{"formula": "In-Ga-Zn oxide (amorphous, 3:1:2 metal atomic ratio)", "case": "O atom (bonded to 4 In; 2.75 Å from the defect) at an O vacancy (charge +2; the missing O was bonded to 4 In; nearest metals In at 2.3 Å, In at 2.4 Å, In at 2.5 Å, In at 2.6 Å and Ga at 3.5 Å)", "xc": "r2SCAN meta-GGA", "remark": "not checked against measurements; a learned potential made the glass; without the cell's charged background, about 0.2 eV higher per unit of positive charge; with the core hole its sign may differ", "O 1s BE shift (initial state only) vs. mean O BE of the defect-free film [eV]": 0.22, "initial-state chemical shift of the O 1s XPS binding energy from the same atom's defect-free value [eV]": 0.39}
{"formula": "In-Ga-Zn oxide (amorphous, 2:3:1 metal atomic ratio)", "case": "O atom (bonded to 1 In, 1 Ga and 1 Zn; 2.08 Å from the defect) at interstitial H (charge +1; as a hydroxyl; nearest metals Ga at 2.3 Å, Zn at 2.5 Å, In at 2.6 Å, Ga at 3.0 Å and In at 3.2 Å)", "xc": "r2SCAN meta-GGA", "remark": "not checked against measurements; a learned potential made the glass; without the cell's charged background, about 0.2 eV higher per unit of positive charge; with the core hole its sign may differ", "O 1s BE shift (initial state only) vs. mean O BE of the defect-free film [eV]": 0.09, "initial-state chemical shift of the O 1s XPS binding energy from the same atom's defect-free value [eV]": 0.28}
{"formula": "amorphous ternary oxide containing gallium and zinc in a mole ratio of 5 to 1", "case": "O atom (bonded to 2 Ga and 1 Zn; 2.77 Å from the defect) at interstitial H (charge -1; as H on metal; nearest metals Zn at 1.7 Å, Ga at 1.7 Å, Zn at 2.5 Å, Ga at 2.9 Å and Ga at 3.1 Å)", "xc": "r2SCAN meta-GGA", "remark": "not checked against measurements; a learned potential made the glass; usually not the lowest form at this charge; without the cell's charged background, about 0.2 eV higher per unit of positive charge; with the core hole its sign may differ", "O 1s BE shift (initial state only) vs. mean O BE of the defect-free film [eV]": 0.20, "initial-state chemical shift of the O 1s XPS binding energy from the same atom's defect-free value [eV]": 0.02}
{"formula": "In-Ga-Zn oxide (amorphous, 2:1:3 metal atomic ratio)", "case": "O atom (bonded to 3 In; to 2 In and 1 Ga without the defect; 2.89 Å from the defect) at interstitial H (charge -1; as a hydroxyl; nearest metals In at 2.5 Å, In at 2.5 Å, Zn at 2.9 Å, In at 2.9 Å and Zn at 3.0 Å)", "xc": "r2SCAN meta-GGA", "remark": "not checked against measurements; a learned potential made the glass; metals trap two of the electrons, and in HSE06 such forms are almost never as stable as charge +1; includes a lasting rearrangement of the glass; without the cell's charged background, about 0.2 eV higher per unit of positive charge; with the core hole its sign may differ", "O 1s BE shift (initial state only) vs. mean O BE of the defect-free film [eV]": -0.78, "initial-state chemical shift of the O 1s XPS binding energy from the same atom's defect-free value [eV]": -0.87}
{"formula": "amorphous In-Ga-Zn oxide (In:Ga:Zn = 3:2:1)", "case": "O atom (bonded to 4 In; 2.54 Å from the defect) at an O vacancy (charge +2; the missing O was bonded to 4 In; nearest metals In at 2.3 Å, In at 2.5 Å, In at 2.6 Å, In at 2.9 Å and In at 3.2 Å)", "xc": "r2SCAN meta-GGA", "remark": "not checked against measurements; a learned potential made the glass; without the cell's charged background, about 0.2 eV higher per unit of positive charge; with the core hole its sign may differ", "O 1s BE shift (initial state only) vs. mean O BE of the defect-free film [eV]": 0.17, "initial-state chemical shift of the O 1s XPS binding energy from the same atom's defect-free value [eV]": 0.25}
{"formula": "amorphous In-Zn oxide (In:Zn = 5:1)", "case": "O atom (bonded to 3 In and 1 Zn; 3.09 Å from the defect) at an O vacancy holding one H (charge +1; as H on metal; the missing O was bonded to 2 In and 1 Zn; nearest metals Zn at 1.9 Å, In at 2.2 Å, In at 2.6 Å, Zn at 2.7 Å and In at 3.3 Å)", "xc": "r2SCAN meta-GGA", "remark": "not checked against measurements; a learned potential made the glass; includes a lasting rearrangement of the glass; without the cell's charged background, about 0.2 eV higher per unit of positive charge; with the core hole its sign may differ", "O 1s BE shift (initial state only) vs. mean O BE of the defect-free film [eV]": 0.32, "initial-state chemical shift of the O 1s XPS binding energy from the same atom's defect-free value [eV]": 0.01}
{"formula": "amorphous ternary oxide containing indium and gallium in a mole ratio of 3 to 1", "case": "O atom (bonded to 4 In; 3.02 Å from the defect) at an O vacancy holding one H (charge +1; as H on metal; the missing O was bonded to 4 In; nearest metals In at 2.2 Å, In at 2.4 Å, In at 2.6 Å, In at 2.7 Å and Ga at 2.9 Å)", "xc": "r2SCAN meta-GGA", "remark": "not checked against measurements; a learned potential made the glass; without the cell's charged background, about 0.2 eV higher per unit of positive charge; with the core hole its sign may differ", "O 1s BE shift (initial state only) vs. mean O BE of the defect-free film [eV]": 0.14, "initial-state chemical shift of the O 1s XPS binding energy from the same atom's defect-free value [eV]": 0.00}
{"formula": "amorphous ternary oxide containing gallium and zinc in a mole ratio of 1 to 1", "case": "O atom (bonded to 1 Ga and 2 Zn; 3.52 Å from the defect) at an O vacancy (charge 0; the missing O was bonded to 2 Ga and 1 Zn; nearest metals Ga at 1.4 Å, Zn at 1.9 Å, Ga at 2.0 Å, Ga at 3.3 Å and Ga at 3.4 Å)", "xc": "r2SCAN meta-GGA", "remark": "not checked against measurements; a learned potential made the glass; with the core hole its sign may differ", "O 1s BE shift (initial state only) vs. mean O BE of the defect-free film [eV]": -0.40, "initial-state chemical shift of the O 1s XPS binding energy from the same atom's defect-free value [eV]": -0.27}
{"formula": "In-Ga-Zn oxide (amorphous, 1:2:1 metal atomic ratio)", "case": "O atom (of a hydroxyl; neighbours Ga at 1.84 Å (which has 4 O), Zn at 2.11 Å (5 O); H at 0.989 Å; 0.99 Å from the defect) at an O vacancy holding two H (charge +2; as one H on metal and a hydroxyl; the missing O was bonded to 2 Ga and 1 Zn; nearest metals Ga at 1.7 Å, Zn at 2.1 Å, Ga at 2.9 Å, Ga at 3.1 Å and Zn at 3.3 Å)", "xc": "r2SCAN meta-GGA", "remark": "not checked against measurements; a learned potential made the glass; includes a lasting rearrangement of the glass; without the cell's charged background, about 0.2 eV higher per unit of positive charge; with the core hole its sign may differ", "O 1s BE shift (initial state only) vs. mean O BE of the defect-free film [eV]": 0.48, "initial-state chemical shift of the O 1s XPS binding energy from the same atom's defect-free value [eV]": 1.21}
{"formula": "amorphous InGaZnO4 with a low mass density of 5.24 g cm⁻³", "case": "O atom (bonded to 2 In and 2 Zn; 3.53 Å from the defect) at an O vacancy with one H 2.3 Å away (charge +1; as H on metal; the missing O was bonded to 1 In, 1 Ga and 1 Zn; the metals nearest to the vacant site are In at 2.1 Å, Zn at 2.4 Å, Ga at 3.3 Å, In at 3.5 Å and Zn at 3.7 Å)", "xc": "r2SCAN meta-GGA", "remark": "not checked against measurements; a learned potential made the glass; includes a lasting rearrangement of the glass; without the cell's charged background, about 0.2 eV higher per unit of positive charge; with the core hole its sign may differ", "O 1s BE shift (initial state only) vs. mean O BE of the defect-free film [eV]": -0.11, "initial-state chemical shift of the O 1s XPS binding energy from the same atom's defect-free value [eV]": -0.57}
{"formula": "amorphous Ga-Zn oxide (Ga:Zn = 2:1)", "case": "O atom (of a hydroxyl; neighbours Ga at 1.87 Å (which has 5 O), Ga at 1.98 Å (5 O); H at 0.980 Å; 0.98 Å from the defect) at interstitial H (charge +1; as a hydroxyl; nearest metals Ga at 2.4 Å, Zn at 2.5 Å, Ga at 2.6 Å, Ga at 3.0 Å and Ga at 3.1 Å)", "xc": "r2SCAN meta-GGA", "remark": "not checked against measurements; a learned potential made the glass; without the cell's charged background, about 0.2 eV higher per unit of positive charge; with the core hole its sign may differ", "O 1s BE shift (initial state only) vs. mean O BE of the defect-free film [eV]": 0.67, "initial-state chemical shift of the O 1s XPS binding energy from the same atom's defect-free value [eV]": 1.14}
{"formula": "amorphous ternary oxide containing gallium and zinc in a mole ratio of 1 to 5", "case": "O atom (bonded to 1 Ga and 2 Zn; 2.68 Å from the defect) at interstitial H (charge -1; as H on metal; nearest metals Zn at 1.6 Å, Ga at 2.6 Å, Zn at 2.7 Å, Zn at 3.0 Å and Ga at 3.0 Å)", "xc": "r2SCAN meta-GGA", "remark": "not checked against measurements; a learned potential made the glass; usually not the lowest form at this charge; includes a lasting rearrangement of the glass; without the cell's charged background, about 0.2 eV higher per unit of positive charge; with the core hole its sign may differ", "O 1s BE shift (initial state only) vs. mean O BE of the defect-free film [eV]": -0.58, "initial-state chemical shift of the O 1s XPS binding energy from the same atom's defect-free value [eV]": -0.15}